At the GFN1-xTB (tight binding) level, the point defect Ga(Si) (next to 3 C and 1 Si) in CGe₂Si (R3m) (25% Ga doping) shows a density of electronic states g(E) within roughly 0.4 eV on either side of the Fermi level of 0.179 states/eV per atom. At the SCAN+rVV10 level, strontium orthogermanate (P2₁/c) (remark: doubtful: it includes the strain energy of another functional's geometry) shows a heat of formation of -2.8 eV/atom. At the PBEsol level, MgMnRh₂ (P4/mmm) shows a lattice constant a of 4.281 angstrom and a c lattice constant of 2.991 angstrom. At the r2SCAN level, a (110)-oriented surface of C₄Sc₂Zr₃ (C2/m) (12.5-Å-thick slab) shows an average nearest-neighbor distance of 2.191 angstrom, a film thickness t from the outermost nuclear positions of 11.70 angstrom and a shortest interatomic distance d_min of 2.020 angstrom. According to PBEsol, the (110) surface of WPt2Ge3 (Pmc21) (10.1 Å film) has a work function φ of 4.7 eV. When bulk ZrS (NaCl type, Fm-3m) is measured, the band gap is 0 eV (a metal, no gap). According to HSE06, a (100)-oriented surface of zirconium monosulfide (P4/nmm) (16.1-Å-thick slab) has a calculated VBM–CBM gap of 0.0 eV. According to MACE-MPA-0 (machine-learned potential), CoScSi₂Ti (C2/m) has a bulk modulus B of 145 GPa. According to TM, GeHf₂ (I4/mcm) has a density of electronic states g(E) within roughly 0.4 eV on either side of the Fermi level of 0.432 states/eV per atom.